Simulation summary

DFT-LDA run on AuPdZn (space group I4mm, no. 107), under biaxial strain of +0.75% in the (001) plane finished: DOS near EF (about ±0.2 eV) = 0.322 states/eV per atom, average band velocity magnitude at EF = 8.269 10⁵ m/s, total energy per atom referenced to zero strain = 0.279 meV/atom, mean biaxial stress (tension positive) = 0.486 GPa
rVV10 run on HfSnSe2Te2 (space group C2/m) finished: DOS near EF (about ±0.2 eV) = 0.464 states/eV per atom, G_VRH = 14.86 GPa, Young's modulus (Voigt–Reuss–Hill average) = 39.17 GPa, Poisson's ratio (Hill) = 0.318, polycrystalline P-wave velocity = 2.914 km s⁻¹, shear sound speed (polycrystalline) = 1.505 km s⁻¹
SG4 run on NiB4 (space group R-3m), +2% biaxial strain in the (0001) plane, other dimensions held finished: DOS near EF (about ±0.2 eV) = 0.180 states/eV per atom, total energy per atom referenced to zero strain = 9.240 meV/atom, mean biaxial stress (tension positive) = 10.08 GPa
HSE06 hybrid DFT run on AlMo (space group Cm, no. 8) finished: DOS near EF (about ±0.2 eV) = 0.521 states/eV per atom
r2SCAN meta-GGA run on Al3CoTa2 (space group R-3m, no. 166) finished: DOS near EF (about ±0.2 eV) = 0.752 states/eV per atom, Drude plasma energy ħω_p averaged over directions = 3.385 eV, in-plane Drude plasma frequency = 3.291 eV, direction-averaged resistivity scaling figure of merit (ρ0λ) = 14.23 10⁻¹⁶ Ω m², ρλ figure of merit for basal-plane transport = 15.08 10⁻¹⁶ Ω m², (ρλ)_c = 12.80 10⁻¹⁶ Ω m²
HSE06 hybrid DFT run on Al2InTi3 (space group P4/mmm, no. 123) finished: DOS near EF (about ±0.2 eV) = 0.529 states/eV per atom
DFT (PBEsol) run on ordered In0.5Ga0.5Bi (space group Pmm2, no. 25) finished: DOS near EF (about ±0.2 eV) = 0.472 states/eV per atom
optB88-vdW run on SnTaZr (space group P4/nmm, no. 129) finished: DOS near EF (about ±0.2 eV) = 0.532 states/eV per atom
r2SCAN meta-GGA run on ordered Cd0.75Zn0.25O (space group I4/mmm, no. 139) finished: DOS near EF (about ±0.2 eV) = 0.036 states/eV per atom
HISS run on SnGe4Pb (space group Imm2), at 3 GPa finished: DOS near EF (about ±0.2 eV) = 0.024 states/eV per atom
r2SCAN meta-GGA run on MoAgNi2 (space group I-4m2) finished: DOS near EF (about ±0.2 eV) = 0.913 states/eV per atom, average band velocity magnitude at EF = 2.503 10⁵ m/s, Drude plasma energy ħω_p averaged over directions = 3.682 eV, in-plane Drude plasma frequency = 4.290 eV, bare c-axis plasma frequency ωp,c = 1.968 eV, direction-averaged resistivity scaling figure of merit (ρ0λ) = 12.21 10⁻¹⁶ Ω m²
HSE06 hybrid DFT run on Au2GeLaZn (space group I-4m2, no. 119) finished: DOS near EF (about ±0.2 eV) = 0.339 states/eV per atom
DFT-LDA run on Ag2ScZn (space group P4mm, no. 99) finished: DOS near EF (about ±0.2 eV) = 0.674 states/eV per atom, average band velocity magnitude at EF = 3.747 10⁵ m/s
r2SCAN+SOC run on Cu3La6Ni (space group Amm2, no. 38) finished: DOS near EF (about ±0.2 eV) = 0.958 states/eV per atom
AM05 run on IrRhSnZn (space group F-43m, no. 216) finished: DOS near EF (about ±0.2 eV) = 0.542 states/eV per atom, average band velocity magnitude at EF = 3.976 10⁵ m/s
DFT (PBEsol) run on NiPSr (space group P-6m2, no. 187) finished: DOS near EF (about ±0.2 eV) = 0.617 states/eV per atom, average band velocity magnitude at EF = 4.377 10⁵ m/s, G_VRH = 44.65 GPa, Young's modulus (Voigt–Reuss–Hill average) = 114.3 GPa, elastic stiffness coefficient c11 = 169.2 GPa, elastic stiffness coefficient c12 = 80.91 GPa
DFT (PBEsol) run on LaSi2SrZn2 (space group P-3m1, no. 164) (remark: doubtful: the average over energy may be far from the value at the Fermi level itself, and can even change the other way) finished: DOS near EF (about ±0.2 eV) = 0.425 states/eV per atom
DFT-LDA run on Br6MgMo (space group R-3, no. 148) finished: DOS near EF (about ±0.2 eV) = 0.486 states/eV per atom, DOS spin polarization near EF = 99.91 %, maximum spin magnetic moment on a single atom = 1.544 μ_B
HSE06 hybrid DFT run on Ba2Cu3Ga (space group Pmm2, no. 25) finished: DOS near EF (about ±0.2 eV) = 0.540 states/eV per atom, G_VRH = 13.76 GPa, Young's modulus (Voigt–Reuss–Hill average) = 36.37 GPa, Poisson's ratio (Hill) = 0.322, polycrystalline P-wave velocity = 3.061 km s⁻¹, shear sound speed (polycrystalline) = 1.569 km s⁻¹
vdW-DF2 run on Ir3Ru (space group Pmmm, no. 47) finished: DOS near EF (about ±0.2 eV) = 1.137 states/eV per atom
rVV10 run on BiGa3Se6 (space group Pm) finished: DOS near EF (about ±0.2 eV) = 0.118 states/eV per atom
DFT (PBEsol) run on Au4La (space group I4/mmm, no. 139) finished: DOS near EF (about ±0.2 eV) = 0.364 states/eV per atom, G_VRH = 20.33 GPa, Young's modulus (Voigt–Reuss–Hill average) = 57.62 GPa, elastic stiffness coefficient c11 = 159.3 GPa, elastic stiffness coefficient c12 = 112.7 GPa, elastic stiffness coefficient c13 = 86.59 GPa
DFT (PBEsol) run on Ti3RuCN3 (space group P4mm) finished: DOS near EF (about ±0.2 eV) = 0.453 states/eV per atom
r2SCAN+rVV10 run on CuPt (space group P4/mmm, no. 123) finished: DOS near EF (about ±0.2 eV) = 0.932 states/eV per atom, average band velocity magnitude at EF = 4.000 10⁵ m/s